Calculated properties

We ran r2SCAN+rVV10 on Pca2₁ ZrO2 with 6.25% Si on the cation sites (biaxially strained (-1%) (001) film, single Zr30Si2O64 SQS, coherent polarization reversal, O-crossing path through Pbcm (cation planes traversed)) and found that its V/N_cation at the transition state is 33.04 Å³ and its computed band-gap energy (at the transition state) is 4.44 eV. When polar o-HfO2 co-doped on the cation sublattice with Gd (3.12%) and Nb (3.12%) (σ = 0, one Hf30GdNbO64 SQS supercell, coherent polarization reversal with polar/spacer layer exchange) is calculated with r2SCAN+rVV10 (remark: another path to the same state is lower; 4f levels left out), the V/N_cation at the transition state is 35.37 Å³ and the computed band-gap energy (at the transition state) is 3.96 eV. We ran r2SCAN+rVV10 on wurtzite GaN containing 6.25 at.% boron relative to total cations (stress-free, one Ga45B3N48 SQS, most favourable unconstrained ferroelectric reversal path identified in a cell of 48 f.u.) and found that its V/N_cation at the transition state is 22.35 Å³, its c/a at the transition state is 1.648 and its computed band-gap energy (at the transition state) is 2.38 eV. When polar orthorhombic (Pca21) ZrO2 with Y on 6.25% of the cation sites and compensating vacancies on 1.56% of the O sites ((001) film at +3% biaxial strain, one quasi-random Zr30Y2O63 cell, lowest unconstrained path found for polarization reversal in 32 formula units) is calculated with r2SCAN+rVV10, the V/N_cation at the transition state is 35.86 Å³ and the computed band-gap energy (at the transition state) is 3.87 eV. When wurtzite Al0.67Sc0.33N with Ga on 16.7% of the cation sites (stress-free, one quasi-random Al24Sc16Ga8N48 cell) is calculated with r2SCAN+rVV10, the crystal volume per cation-sublattice site is 23.37 Å³, the axial ratio c/a is 1.544 and the u_avg (wurtzite internal parameter) is 0.3924. When Co-doped polar orthorhombic Hf0.5Zr0.5O2 (Pca2₁) with Co on 6.25% of cation sites and charge-compensating vacancies on 3.12% of O sites (stress-free, one Hf15Zr15Co2O62 SQS, most favourable unconstrained ferroelectric reversal path identified in a cell of 32 f.u.) is calculated with r2SCAN+rVV10, the V/N_cation at the transition state is 33.29 Å³ and the computed band-gap energy (at the transition state) is 1.76 eV. When antipolar orthorhombic Hf0.5Zr0.5O2 (Pbca) with 6.25 cat.% Gd, 6.25 cat.% Ga and charge-compensating oxygen vacancies (3.12% of O sites) (fully relaxed, single Hf14Zr14Gd2Ga2O62 SQS) is calculated with r2SCAN+rVV10, the crystal volume per cation-sublattice site is 33.59 Å³. When (Zn, V)-codoped AlN in the rocksalt structure (33.3% and 16.7% of cation sites, respectively) (fully relaxed, single Al24Zn16V8N48 SQS) is calculated with r2SCAN+rVV10, the crystal volume per cation-sublattice site is 17.98 Å³. We ran r2SCAN+rVV10 on Hf0.25Zr0.75O2, polar orthorhombic phase (Pca21) (fully relaxed, single Zr24Hf8O64 SQS) and found that its crystal volume per cation-sublattice site is 33.69 Å³ and its mean polar off-site displacement of the anion sublattice from fluorite is 0.288 Å. When tetragonal (P42/nmc) Hf0.5Zr0.5O2 with Sn on 6.25% of the cation sites (clamped to the polar phase's (001) plane at 0% biaxial strain, in its own lowest orientation, one quasi-random Hf15Zr15Sn2O64 cell) is calculated with r2SCAN+rVV10, the crystal volume per cation-sublattice site is 33.56 Å³ and the in-plane film stress, averaged over the two in-plane directions (tensile > 0) is -0.2 GPa. When tetragonal P42/nmc Hf0.5Zr0.5O2 with Mg substituting 3.12% of the cation sites and charge-compensating vacancies on 1.56% of the O sites (epitaxially strained to the (111) plane of the polar phase at -2% biaxial strain, in its own lowest-energy orientation, single Zr16Hf15MgO63 SQS) is calculated with r2SCAN+rVV10 (remark: the tetragonal cell is distorted, and is tetragonal only on average), the crystal volume per cation-sublattice site is 33.34 Å³ and the in-plane film stress, averaged over the two in-plane directions (tensile > 0) is -1.7 GPa. When Bi-doped polar orthorhombic Hf0.5Zr0.5O2 (Pca2₁) with Bi on 12.5% of cation sites and charge-compensating vacancies on 3.12% of O sites (σ = 0, one Hf14Zr14Bi4O62 SQS supercell, coherent polarization reversal with polar/spacer layer exchange) is calculated with r2SCAN+rVV10, the V/N_cation at the transition state is 34.69 Å³ and the computed band-gap energy (at the transition state) is 3.00 eV. We ran r2SCAN+rVV10 on Y–Gd co-doped polar o-phase HfO2 (Pca2_1) with Y on 3.12% and Gd on 3.12% of cation sites, compensated by vacancies on 1.56% of O sites (σ = 0, one Hf30YGdO63 SQS supercell, coherent polarization reversal with polar/spacer layer exchange) (remark: another path to the same state is lower; 4f levels left out) and found that its V/N_cation at the transition state is 35.54 Å³ and its computed band-gap energy (at the transition state) is 3.97 eV. When Gd-doped polar orthorhombic Hf0.5Zr0.5O2 (Pca2₁) with Gd on 6.25% of cation sites and charge-compensating vacancies on 1.56% of O sites ((001) film, -1% biaxial strain, Hf15Zr15Gd2O63 SQS cell, homogeneous polarization switching with polar and spacer layers interchanged) is calculated with r2SCAN+rVV10 (remark: 4f levels left out), the V/N_cation at the transition state is 33.49 Å³ and the computed band-gap energy (at the transition state) is 4.05 eV. We ran r2SCAN+rVV10 on polar orthorhombic (Pca21) Hf0.5Zr0.5O2 with Ca on 6.25% of the cation sites and W on 6.25% of the cation sites (stress-free, one quasi-random Hf14Zr14Ca2W2O64 cell, uniform polarization reversal with oxygen crossing the cation planes, through Pbcm) and found that its V/N_cation at the transition state is 32.90 Å³ and its computed band-gap energy (at the transition state) is 2.80 eV. We ran r2SCAN+rVV10 on layered hexagonal GaN alloyed with Zn and Ti (12.5% and 12.5% of the cation sublattice, respectively), flat layers imposed (fully relaxed, single Ga36Zn6Ti6N48 SQS) and found that its crystal volume per cation-sublattice site is 22.33 Å³ and its axial ratio c/a is 1.395. We ran r2SCAN+rVV10 on Gd-doped polar orthorhombic ZrO2 (Pca2₁) with Gd on 6.25% of cation sites and charge-compensating vacancies on 1.56% of O sites ((001) film, biaxial strain ε = +3%, one quasi-random cation arrangement in a Zr30Gd2O63 cell) and found that its crystal volume per cation-sublattice site is 35.87 Å³, its mean polar off-site displacement of the anion sublattice from fluorite is 0.227 Å and its in-plane film stress, averaged over the two in-plane directions (tensile > 0) is 10.6 GPa. When tetragonal P42/nmc HfO2 with Sb substituting 18.8% of the cation sites and charge-compensating vacancies on 4.69% of the O sites (fully relaxed, single Hf26Sb6O61 SQS) is calculated with r2SCAN+rVV10 (remark: the tetragonal cell is distorted, and is tetragonal only on average), the crystal volume per cation-sublattice site is 34.07 Å³. When rock salt-type GaN:Sc (33.3% of cations) (fully relaxed, single Ga32Sc16N48 SQS) is calculated with r2SCAN+rVV10, the crystal volume per cation-sublattice site is 20.09 Å³. When calcium- and silicon-codoped wurtzite GaN, with 16.7% and 16.7% of cation sites occupied, respectively ((0001) film, biaxial strain ε = -2%, one quasi-random cation arrangement in a Ga32Ca8Si8N48 cell) is calculated with r2SCAN+rVV10, the crystal volume per cation-sublattice site is 22.94 Å³, the axial ratio c/a is 1.665, the u_avg (wurtzite internal parameter) is 0.3744 and the in-plane film stress, averaged over the two in-plane directions (tensile > 0) is -7.3 GPa. We ran r2SCAN+rVV10 on yttrium and niobium co-doped tetragonal-phase ZrO2 (P42/nmc), at 6.25% and 6.25% of cation sites, respectively (fully relaxed, single Zr28Y2Nb2O64 SQS) and found that its crystal volume per cation-sublattice site is 33.77 Å³. We ran r2SCAN+rVV10 on cation–anion codoped Pca2₁ ZrO2 (Y on 3.12% of cation sites, F on 1.56% of anion sites) (σ = 0, one Zr31YO63F SQS supercell, coherent polarization reversal with polar/spacer layer exchange) and found that its V/N_cation at the transition state is 34.22 Å³ and its computed band-gap energy (at the transition state) is 4.66 eV. We ran r2SCAN+rVV10 on polar o-ZrO2 co-doped on the cation sublattice with In (12.5%) and Nb (12.5%) (stress-free, single Zr24In4Nb4O64 special quasirandom structure, collective polarization reversal through the nonpolar tetragonal intermediate) and found that its V/N_cation at the transition state is 34.00 Å³ and its computed band-gap energy (at the transition state) is 3.63 eV. We ran r2SCAN+rVV10 on Lu-doped layered hexagonal AlN (33.3% of cation sites, layers held flat) (εxx = εyy = -3% referred to the wurtzite phase's (0001) plane, one SQS realization, Al32Lu16N48) and found that its crystal volume per cation-sublattice site is 22.79 Å³, its axial ratio c/a is 1.588 and its in-plane film stress, averaged over the two in-plane directions (tensile > 0) is -32.8 GPa.